CCSD(T)//PBE0-D3(BJ) predicts that the gas-phase reaction SiH3F → SiH3 + F has a bond dissociation energy at 298 K (as an enthalpy) of 626.1 kJ/mol. LAK ΔSCF on r2SCAN geometries gives a random atom in amorphous Ga₂O₃ (defect-free) (remark: not checked against measurements; a learned potential made the glass) a site-averaged Ga 2p CLS (8 sites, site BE minus mean Ga BE in the defect-free film) of 0.06 eV, a shift in Ga 2p core-electron binding energy (ΔCEBE) from the Ga average of the film without defects, minimum of 8 sites of -0.21 eV, a Ga 2p chemical shift with respect to the average Ga 2p binding energy in the defect-free film, highest of 8 sites of 0.29 eV, a Ga 2p ΔBE spread (1σ over 8 sites) of 0.17 eV, a Ga 2p BE shift vs. the defect-free film's Ga mean (average of the 4 sites with 4 O as bonded neighbors) of 0.18 eV and a Ga 2p BE shift vs. the defect-free film's Ga mean (average of the 3 sites with 5 O as bonded neighbors) of -0.06 eV. ωB97M-V/C-PCM//B3LYP-D4 gives the aqueous cleavage of the Sn-O bond of Sn(OH)3-OSn(OH)3 (a cluster model of SnO2) by H2SO4 (3 further explicit waters, etchant at 1 mol/L, its parts already together, a path on which the metal first binds the new group) (remark: this method missed its lab check; in ωB97M-V/SMD it lies below a neighboring minimum, so is no barrier from that side; includes the metal's uptake of water; the metal may hold too few waters; forms with a further bridge, which can be much lower, were left out) a relative free energy of the second transition structure (H transfer) at 25 °C, with the sum of the isolated reactants set to zero of -105.1 kJ/mol. GGA-PBEsol predicts that the Σ29 (423)[11-2] symmetric tilt grain boundary in bcc W (remark: not checked against measurements) has a work of separation of 5.32 J m⁻². r²SCAN gives the O₂ interstitial in amorphous Ga-Zn oxide with a cation ratio of Ga:Zn = 1:1 (charge 0, as a triplet O2 molecule, with O bonded to no metal, and O bonded to no metal) (remark: a learned potential made the glass) a d_O–O of 1.204 Å, a highest harmonic vibrational frequency of the defect atoms (host fixed) of 1572 cm^-1 and an avg. Bader charge per atom of that O of -0.06 e. LC-ωPBE-D3(BJ)/SMD//B3LYP-D4 predicts that the cleavage of the Si–Si bond in the Si cluster model SiH₂(OH)-SiH₃ by aqueous F⁻ (3 further explicit waters, etchant at 1 mol/L, associative path) (remark: this method missed its lab check) has a Gibbs free energy of the reactant complex relative to the separated reactants at 25 °C of 24.5 kJ/mol, a ΔG of TS1 for Si-F bond formation at 25 °C with respect to the separate reactants of 55.0 kJ/mol, a free energy of intermediate 1 (adduct) at 25 °C with respect to the separated reactants of 37.2 kJ/mol, a G_rel of the second TS (Si–Si bond rupture, 25 °C, zero at the isolated reactants) of 70.6 kJ/mol, a ΔG(separated reactants → Int2) at 25 °C, with the bond cleaved and a new substituent on the central atom of 67.6 kJ/mol and a Gibbs free energy change from the separated reactants to the product complex at 25 °C of -52.3 kJ/mol. RPBE on r2SCAN geometries predicts that one impact of a neutral 15 eV Ar atom on fluorinated m-HfO₂(1̄11) slab with F coverage of 18.3 nm⁻² (incident along the normal, aimed at a point 0.1 Å from the middle of the widest gap between the top atoms, on a line that passes 1.73 Å from F 1.0 Å above the top and 1.85 Å from F 0.3 Å above the top, slab at 0 K, at the moment of the greatest force on the projectile) (remark: not checked against measurements; one trajectory, not a mean) has a system potential energy measured from that of the unperturbed target and the free projectile of 11.81 eV. rev-vdW-DF2 predicts that TiBr₂ on N/Ti-terminated TiN(100) has a net charge of the adsorbed species by Bader analysis of -0.12 e, a work-function difference between the surface with and without the adsorbate, one adsorbate per 1.07 nm² of 0.75 eV and a highest adsorbate normal-mode frequency (harmonic approximation) of 345 cm^-1. HSE06 on r2SCAN+rVV10 geometries predicts that 1L-SnS (SnS-type) (uniform polarization reversal at fixed lattice) (remark: not checked against measurements; not at this method's own saddle) has a polarisation switching barrier of 88.84 meV per 4-atom cell. r²SCAN predicts that a Zn atom (bonded to 4 O; 3.84 Å from the defect) at interstitial H (charge -1; as H on metal; nearest metals In at 1.9 Å, In at 1.9 Å, Ga at 2.8 Å, Ga at 2.9 Å and In at 3.2 Å) in a-In–Ga–Zn–O with cation ratio In:Ga:Zn = 4:2:3 (remark: such values missed their lab check; a learned potential made the glass; usually not the lowest form at this charge) has a ⁶⁷Zn quadrupolar coupling constant C_Q of 22.2 MHz and a ηQ of 0.89. HSE gives an interstitial O2 molecule in amorphous InGaZnO4 (at a site beside a void where it rests at charge 0 as a triplet O2 molecule, with O bonded to no metal, and O bonded to no metal, Fermi level at the conduction band minimum, against O2 gas) (remark: a learned potential made the glass; not checked against measurements, and a related check on crystals missed; without dispersion; one site in one model) an E_f (q = 0) of 0.24 eV. r2SCAN + spin-orbit coupling + Boltzmann transport with a constant relaxation time predicts that Hf2Hg (space group I4/mmm) (r2SCAN structure) (remark: the same calculation in r2SCAN missed its lab check on Hall coefficients for a constant mean free path; the lattice has imaginary phonons at 295 K in one or more functionals; the mean Hall coefficient's sign depends on the scattering that is assumed) has an ordinary RH (B ∥ a, B → 0, 295 K) of -1.58 ×10⁻¹⁰ m³/C, a low-field ordinary Hall coefficient RH at 295 K for B ∥ c of 0.775 ×10⁻¹⁰ m³/C and a direction-averaged initial slope dρ_H/dB of the ordinary Hall resistivity at 295 K (negative if electron-like) of -0.793 ×10⁻¹⁰ m³/C. r2SCAN+rVV10 predicts that a neutral C atom on Si's site in bromine-passivated silicon (001) surface with 2×1 periodicity (2.36 nm² cell) has an average length of the bonds to the host lattice formed by carbon in the topmost atomic plane of 1.97 Å, an average C–host bond length for C in the second atomic layer of 1.98 Å, a mean length of the C atom's bonds to the host (in the third atomic layer (between the dimer rows)) of 2.02 Å, a mean length of the C atom's bonds to the host (in the third atomic layer (under a dimer row)) of 1.99 Å, a mean length of the C atom's bonds to the host (in the fourth atomic layer (between the dimer rows)) of 2.02 Å and a mean length of the C atom's bonds to the host (in the fourth atomic layer (under a dimer row)) of 1.98 Å. LAK on r2SCAN geometries gives an In atom (bonded to 6 O; 3.47 Å from the defect) at interstitial H (charge -1; as H on metal; nearest metals Zn at 1.6 Å, Zn at 1.7 Å, In at 3.0 Å, Zn at 3.3 Å and In at 3.4 Å) in indium zinc oxide (amorphous, 2 In per 1 Zn) (remark: such values missed their lab check, which had only other elements; a learned potential made the glass; usually not the lowest form at this charge) a QCC C_Q for In-115 of -214 MHz. r2SCAN+rVV10 predicts that iodine-doped phosphorene, iodine on the phosphorus site, free-standing monolayer (remark: such values missed their lab check) has an acceptor ionization energy (0/-) of 1.20 eV, a (0/-) defect level below the bottom of the conduction band of -0.17 eV and a defect level ε(0/-1) with respect to the vacuum level of -4.00 eV. HSE06-D3//r2SCAN+rVV10 gives trisilylamine adsorbed on Si0.5Ge0.5(100)-(2×1), with one H on each dimer atom (coverage 0.82 per nm², intact) (remark: not checked against measurements; one random arrangement of the alloy) an Ead (negative values indicate attraction to the surface) of -0.66 eV.